- NiI⁺ + NH2⁻ channel in the electron-impact ion-pair dissociation of gas-phase NiI(NH2): PBE0-D3(BJ)//ωB97X-D3(BJ) (remark: not checked against measurements; a ground state's spin is unsure) reaction threshold energy from thermochemistry at 0 K 10.80 eV
- gas-phase dissociative ionization e⁻ + tBu-dad → (CH3)3CNCHCHNC(CH2)(CH3)2⁺ (rearranged) + H + 2 e⁻, parent molecule: 1,4-di-tert-butyl-1,4-diazabutadiene: B2GP-PLYP-D3(BJ)//ωB97X-D3(BJ) (remark: this method's mean absolute error is over its lab check's limit) reaction threshold energy from thermochemistry at 0 K 8.79 eV
- gas-phase dissociative ionization e⁻ + MgMe(NH2) → MgMe⁺ + NH2 + 2 e⁻: r2SCAN-D4//ωB97X-D3(BJ) (remark: not checked against measurements) reaction threshold energy from thermochemistry at 0 K 10.09 eV
- gas-phase dissociative ionization e⁻ + ZrMe → Zr + CH3⁺ + 2 e⁻: B2GP-PLYP-D3(BJ)//ωB97X-D3(BJ) (remark: not checked against measurements; a ground state's spin is unsure; spin-contaminated; an atom's spin-orbit lowering may be too small) reaction threshold energy from thermochemistry at 0 K 12.27 eV
- gas-phase ion-pair formation e⁻ + Hdmap → (CH3)2NCH2C(CH3)OH⁺ (rearranged) + H⁻ + e⁻, parent molecule: 1-dimethylamino-2-propanol: r2SCAN-D4//ωB97X-D3(BJ) (remark: not checked against measurements) reaction threshold energy from thermochemistry at 0 K 7.98 eV
- the gas-phase dissociative ionization e⁻ + NbF2Cl2 → NbF2Cl⁺ + Cl + 2 e⁻: PBE0-D3(BJ)//ωB97X-D3(BJ) (remark: not checked against measurements) reaction threshold energy from thermochemistry at 0 K 12.43 eV
- the gas-phase ion-pair formation e⁻ + In(OiPr)2 → In(OiPr)⁻ + OiPr⁺ (rearranged) + e⁻: ωB97M-V//ωB97X-D3(BJ) (remark: not checked against measurements) reaction threshold energy from thermochemistry at 0 K 6.61 eV
- reaction P(NH2)2(g) + e⁻ → P(NH2)⁺(g) + NH2(g) + 2e⁻: r2SCAN-D4//ωB97X-D3(BJ) (remark: not checked against measurements) reaction threshold energy from thermochemistry at 0 K 10.76 eV